Simulation summary

Crystal; Space group; Case; Method; Remark; Result
uncovered (111) face of platinum; -; "N atom (in C2H6N; bonded to 2 C, and to 2 Pt of the surface) of the adsorbed product of the step Hf(NMe2)4 → Hf(NMe2)3* + NMe2*, adsorbed at an areal density of 0.94/nm²"; r2SCAN ΔSCF on r2SCAN+rVV10 geometries; "its lab check passed, but had no case like this; the program warned about the relaxation's electronic state; the product may have lower forms"; core-level N 1s binding energy (from the Fermi level, calibrated to one measured line) 398.56 eV
amorphous HfO2 with 6.7 F per nm²; -; "C atom (bonded to 3 H and Al; C-Al 1.94 Å) of intact adsorbed AlMe3, coverage 0.84 per nm²"; r2SCAN ΔSCF on r2SCAN+rVV10 geometries; "not checked against measurements; one small patch, and a learned potential made the glass; the surface is metastable, as it has a lower form"; "core-level C 1s binding-energy shift (relative to C bonded to 3 H and Al in gaseous AlMe3) -1.16 eV; initial-state part of the C 1s shift (relative to C bonded to 3 H and Al in gaseous AlMe3) -0.03 eV; final-state (screening) part of the C 1s shift (relative to C bonded to 3 H and Al in gaseous AlMe3) -1.13 eV"
vacuum-separated HfO₂ (101) slab containing 6 cation planes and constructed from the tetragonal structure (space group P42/nmc); -; indexed on a 3.6 × 3.6 × 5.2 Å cell, with 2 H2O taken up on each face, doped with 2 La for Hf and 1 O vacancy per 45 Å² cell, dopants in the outermost cation layer at the face with the lower vacuum level before doping; r2SCAN+rVV10; "not checked against measurements; includes the doped film's leaving its phase; includes a lasting rearrangement of the host; sensitive to the arrangement of H"; "mean change on doping in the bond vectors of cation layer 1 (counted from the face with the higher vacuum level before doping) 0.07 Å; mean change on doping in the bond vectors of cation layer 2 (counted from the face with the higher vacuum level before doping) 0.19 Å; mean change on doping in the bond vectors of cation layer 3 (counted from the face with the higher vacuum level before doping) 0.33 Å; mean change on doping in the bond vectors of cation layer 4 (counted from the face with the higher vacuum level before doping) 0.39 Å; mean change on doping in the bond vectors of cation layer 5 (counted from the face with the higher vacuum level before doping) 0.47 Å; mean change on doping in the bond vectors of cation layer 6 (counted from the face with the higher vacuum level before doping) 0.93 Å"
three-coordinated Ge defect (2 × Ge, 1 × O neighbors) near the interface of Ge(001) with Al₂O₃; -; 0.3 Å into the Ge from interface 2, the lower (001) face of Ge against Al2O3, total charge 0, reaction: Ge-H + HF → Ge-F + H2; HSE06; "one path at one site in one model; the reactants have a lower arrangement; not checked against measurements"; energy of the initial state relative to the neutral passivated site alone and HF in the gas 0.35 eV
•As(Ga2As) dangling bond near the Al₂O₃/GaAs(001) interface with As termination; -; 1.6 Å into the GaAs from interface 2, the lower As-terminated (001) face of GaAs against Al2O3, total charge 0, reaction: As-H + H2O → As-OH + H2; RPBE; "one path at one site in one model; an end point may not be fully relaxed; the path dips below its start; not checked against measurements"; reaction energy (final less initial state) 0.28 eV
chlorinated alpha-Al₂O₃ (0001) with 5.1 terminal Cl per nm² plus 5.1 bridging OH per nm²; -; "C atom (in C4H13N2Si; bonded to 3 H and N; C-N 1.50 Å; one of 2 alike) of the adsorbed product of the step O-H* + SiH(NMe2)3 → O-SiH(NMe2)2* + HNMe2, adsorbed at an areal density of 0.73/nm²"; HSE06 ΔSCF on r2SCAN+rVV10 geometries; "not checked against measurements; the product may have lower forms"; core-level C 1s binding-energy shift (relative to C bonded to 3 H and N in gaseous SiH(NMe2)3) 1.42 eV
amorphous In-Zn oxide (In:Zn = 1:5); -; "Zn atom (bonded to 4 O; 3.56 Å from the defect) at interstitial H (charge +1; as a hydroxyl; nearest metals Zn at 2.4 Å, Zn at 2.5 Å, Zn at 2.5 Å, Zn at 2.6 Å and In at 2.7 Å)"; HSE06 on r2SCAN geometries; "such values missed their lab check; a learned potential made the glass"; quadrupole coupling C_Q of ⁶⁷Zn 14.1 MHz
a single F adatom on Nb(100); -; -; transition-state theory on r2SCAN+rVV10; this method missed its lab check on barriers; "rate per path of hopping in the easiest direction (25 °C) 2.2e+08 s⁻¹; rate per path of hopping in the easiest direction (100 °C) 1.8e+09 s⁻¹; rate per path of hopping in the easiest direction (250 °C) 2e+10 s⁻¹; rate per path of hopping in the easiest direction (400 °C) 7.7e+10 s⁻¹"
zinc telluride (ZnTe); F4̄3m, No. 216; Hᵢ, charge state -1; PBEsol; rough, as an atom is too loosely held to be harmonic; "stretching force constant between H and Zn (the nearest Zn) 3.8 eV/Å²; stretching force constant between H and Zn (the 2nd nearest Zn) 3.2 eV/Å²; stretching force constant between H and Zn (the 3rd to 4th nearest Zn) -0.1 eV/Å²; stretching force constant between H and Te (the nearest Te) 0.3 eV/Å²; stretching force constant between H and Te (the 2nd to 3rd nearest Te) 0.9 eV/Å²; stretching force constant between H and Te (the 4th to 5th nearest Te) 0.9 eV/Å²"
surface reaction BH₂N(C(CH₃)(NCH₃))(CH₃)(ads) → Me-amd(ads) + BH₂(ads) on Co(0001); -; Me-amd: N,N'-dimethylacetamidinate; r2SCAN+rVV10//rev-vdW-DF2; "not checked against measurements; a lower, chelated state may have been missed"; reaction energy (each species adsorbed separately) 0.82 eV
ruthenium metal (Ru); P6₃/mmc, No. 194; vacancy-assisted K migration, substituting for Ru, as a complex with a vacant Ru site; RPBE on r2SCAN geometries; not checked against measurements; "migration barrier (in all three dimensions) 2.45 eV; top of the highest hop in which the guest moves (above the lowest guest-vacancy pair) 2.45 eV; solute-vacancy binding energy (positive if they attract) 1.48 eV"
ScAl; Pm-3m; Pt migration by the vacancy mechanism, on Sc's site, paired with a vacancy of Sc, rich limits set by the pure elements or spontaneous vacancies, ignoring other compounds; r2SCAN; "this method missed its lab check; the whole cell distorts, so it may depend on the cell's size; may not be converged with the cell's size; an upper bound; diffusion in real samples may be far faster"; "activation energy of diffusion with equilibrium vacancies (Sc-rich) 2.21 eV; activation energy of diffusion with equilibrium vacancies (Al-rich) 1.22 eV"
La₂O₃(0001) (hexagonal), starting from the bare surface, with 0.8 O per square nanometre exchanged for 2 Br apiece; -; reaction O(surface) + 2 HBr(g) → 2 Br(surface) + H2O(g), periodic surface cell, 1.20 nm² in area; RPBE//r2SCAN+rVV10; not checked against measurements; mean reaction energy (from zero up to this coverage) -1.82 eV
Nd-doped antipolar orthorhombic Pbca HfO₂ with 6.25% Nd on the cation sites and 1.56% charge-compensating O vacancies on the O sites; -; in-plane lattice fixed to the polar phase's (001) plane at 0% biaxial strain, most stable orientation of this phase, one Hf₃₀Nd₂O₆₃ special quasirandom structure; HSE06 on r2SCAN+rVV10 geometries; not checked against measurements; energy relative to the polar Pca21 film -11.1 meV per formula unit
CO₂ adsorbed on Ir(211) with an O precoverage of 5.5 nm⁻²; -; slab area 1.09 × 10⁻¹⁴ cm² per cell; r2SCAN+rVV10//rev-vdW-DF2; "the same calculation in rev-vdW-DF2 missed its lab check on clean surfaces; it binds differently on the clean surface"; change in adsorption energy from the clean surface (positive if weaker) 0.43 eV
wurtzite aluminium nitride; P6₃mc, No. 186; (Li_Al–Hᵢ) defect complex, charge state -1; r2SCAN; such values missed their lab check; "initial-state N 1s binding-energy shift from the perfect crystal (one atom 1.9 Å from the defect's centre) 0.25 eV; initial-state N 1s binding-energy shift from the perfect crystal (mean over 3 atoms 2.1 Å from the defect's centre) -1.53 eV; initial-state N 1s binding-energy shift from the perfect crystal (one atom 3.2 Å from the defect's centre) -0.36 eV"
β-trisilicon tetranitride; -; Taᵢ, M_tot = 0 μ_B at q = -1, M_tot = 1 μ_B at q = -2, metastable state at q = -1; DD-r2SCAN; "one charge is never the lowest (negative U); a lower electronic state was found; the same atoms are lower as another defect; such barriers missed their lab check, and real ones can be far lower"; "classical capture barrier from the configuration-coordinate curves (electron capture at charge -1) 1.56 eV; Marcus capture barrier (electron capture at charge -1) 1.41 eV"
monoclinic β-Ga₂O₃ (C2/m) with 4.17% of the Ga atoms replaced by Te (1.6×10²¹ cm⁻³); -; periodically repeated neutral dopants, site with 6 O neighbors and point symmetry m, r2SCAN lattice constants of the pristine host, no SOC; HSE06 on r2SCAN geometries; "not checked against measurements; another form is close in energy, and other methods may prefer it"; "computed mean energy of the majority-spin Te p level in the gap (above the valence band edge) 3.59 eV; computed bottom of the majority-spin Te p level in the gap (above the valence band edge) 3.50 eV; computed top of the majority-spin Te p level in the gap (above the valence band edge) 3.69 eV; filling of the majority-spin Te p level in the gap 100 %; share on Te of the majority-spin Te p level in the gap 55 %"
vacant In site near the boundary between non-crystalline HfO₂ and non-crystalline In₂O₃; -; within non-crystalline In₂O₃, 3.0 Å from interface no. 1; TASK; "one site in one model; shallow levels aren't counted; includes a wider rearrangement of the stack; a broken-symmetry spin state"; "stable charge with the Fermi level at the VBM of amorphous In2O3 2 e; stable charge with the Fermi level at the CBM of amorphous In2O3 -3 e"
4H-carborundum; P6₃mc, No. 186; (C_Si–P_Si) defect complex, 4H polytype, charge -1, on the Si site with 4 C at 1.88 to 1.89 Å, atom: P with 4 C at 1.70 to 1.84 Å, part of the defect; r2SCAN ΔSCF; such values missed their lab check, which had only other elements; "core-level P 2p binding-energy shift (relative to P on Si's site at charge +1) -1.30 eV; initial-state part of the P 2p shift (relative to P on Si's site at charge +1) -1.31 eV; final-state (screening) part of the P 2p shift (relative to P on Si's site at charge +1) 0.01 eV"
ferroelectric Pca2_1 ZrO₂(001) film sandwiched between W(110) electrodes under short-circuit conditions; -; 8 cation planes thick, bcc W strained to fit the film, abrupt single-domain model, polarization counted from cubic fluorite, with 1 O removed for each outermost cation at its top interface, polarized away from the top interface, planes counted from the interface that the polarization points away from; r2SCAN+rVV10; not checked against measurements; "mean cation Bader charge in cation plane 7 2.67 e; mean cation Bader charge in cation plane 8 2.28 e"
Zr(CH3O)(MeCp)2(CH3) adsorbed on Si-terminated ZrSi2(021) (axes c < a < b); -; -; optB88-vdW//rev-vdW-DF2; the same calculation in rev-vdW-DF2 missed its lab check on binding energies; "harmonic free energy of adsorption at 10 Pa (200 °C) 0.06 eV; harmonic free energy of adsorption at 10 Pa (300 °C) 0.37 eV; harmonic free energy of adsorption at 10 Pa (400 °C) 0.68 eV"
SiO₂(101) (α-cristobalite, 4.9 single silanols/nm²); -; reaction O-H* + SiHMe3 → O-SiMe3* + H2 (first ligand exchange), simulation box cross-sectional area: 1.63 nm2; HSE06-D3(BJ)//r2SCAN+rVV10 with a CCSD(T) cluster correction; not checked against measurements; "adsorption energy before reaction (negative if bound) -0.44 eV; reaction energy (from the separated reactants to the separated products) -1.44 eV; reaction energy (from the separated reactants to the adsorbed products, before desorption) -1.52 eV; desorption energy of the gaseous product 0.08 eV"
zircon (ZrSiO₄); -; F_O, M_tot = 1 μ_B at q = 0, M_tot = 0 μ_B at q = -1, metastable state at q = 0; HSE06; "one charge is never the lowest (negative U); such barriers missed their lab check, and real ones can be far lower"; "classical capture barrier from the configuration-coordinate curves (electron capture at charge 0) 0.00 eV; Marcus capture barrier (electron capture at charge 0) 0.00 eV; classical capture barrier from the configuration-coordinate curves (hole capture at charge -1) 1.79 eV; Marcus capture barrier (hole capture at charge -1) 1.21 eV"
metallic rhodium (Rh); Fm3̄m, No. 225; Mn_Rh-O_i pair, 108-site supercell, pair distance 1.81 Å, no shared host neighbors, O coordinated to 3 Rh; r2SCAN; -; shortest O-Rh distance 1.93 Å
Ti_Ni in a-Ni₆₀Nb₄₀; -; mean across local environments, one per site; RPBE on r2SCAN geometries; "not checked against measurements; a learned potential made the glass; only 2 sites gave a value"; substitution energy (against bulk Ti and bulk Ni) 0.51 eV
bilayer of GaSe-type Ga2SSe (S-Ga-Ga-Se from the bottom) on H-MoTe2 sliding from AbA BccB to AbA CaaC stacking; -; anion positions in capital letters, lowest plane first, strained to remove the lattice mismatch; rev-vdW-DF2; not checked against measurements; "lattice constant 3.603 Å; change in the electrostatic potential step (vacuum above minus below) 74.0 mV; switchable 2D polarization (half the magnitude of the change in the vertical dipole per area) 0.328 pC/m"
ordered Ga₀.₅Al₀.₅Sb; P4̄m2, No. 115; I_Sb, atomically ordered alloy, each species in equilibrium with its pure elemental phase; rev-vdW-DF2 with HSE06 band edges; not checked against measurements; "formation energy with Fermi level in mid gap 1.10 eV; most stable charge with Fermi level in mid gap 2 e"
Mo at the coincidence interface of Cu(111) with Si-terminated 3C-SiC(111); -; substituting on the most compressed Cu site, one solute atom per 0.72 nm², matched at 13:9 surface cells, rotated by 13.9°, SiC strained by -1.4% and -1.4%; r2SCAN; "not checked against measurements; an idealized interface, with no sites tried inside the SiC"; segregation energy from a substitutional site in bulk Cu (negative if bound) -0.29 eV
rocksalt magnesia; -; (N_O–Na_Mg) defect complex, charge -1, spin 1/2, about C4v symmetry, nucleus: N with 5 Mg at 2.10 to 2.12 Å and 1 Na at 2.21 Å, part of the defect and with the most spin; r2SCAN on HSE06 geometries; -; "quadrupole coupling eQVzz/h of ¹⁴N 6.64 MHz; net spin on the atom (in its Voronoi cell) 0.805 electrons"
gas-phase proton-transfer reaction Al(CH₃)(OH)Cl + H₂O → Al(OH)₂Cl + CH₄; -; -; PW6B95-D3(BJ)//ωB97X-D3(BJ); the same calculation in ωB97M-V missed its lab check on activation energies; activation enthalpy at 298 K (from separated reactants, singlet path) -5.4 kJ/mol
gaseous ScCl2(NHtBu); -; name: (tert-butylamido)dichloroscandium; G0W0@ωB97X-D3(BJ)//ωB97X-D3(BJ); not checked against measurements; "binding energy of occupied level 7 (counted from the highest, with levels of like energy grouped) 12.5 eV; binding energy of occupied level 8 (counted from the highest, with levels of like energy grouped) 12.5 eV; binding energy of occupied level 9 (counted from the highest, with levels of like energy grouped) 12.8 eV; binding energy of occupied level 10 (counted from the highest, with levels of like energy grouped) 13.5 eV; binding energy of occupied level 11 (counted from the highest, with levels of like energy grouped) 13.5 eV; binding energy of occupied level 12 (counted from the highest, with levels of like energy grouped) 14.4 eV"